According to transition-state theory on rev-vdW-DF2//r2SCAN+rVV10, HfCl4 adsorbed on a full inhibitor layer of aniline (bound by aniline → aniline*; 3.3 per nm²) on amorphous HfO2 slab terminated by 6.7 F per nm² (supercell area of 1.19 nm²) (remark: not checked against measurements; one patch of a glass that a learned potential made; the slab has a lower form; with estimated vibrations) has a log10 of the first-order rate constant for molecular desorption in s⁻¹ at 150 °C of 12.4.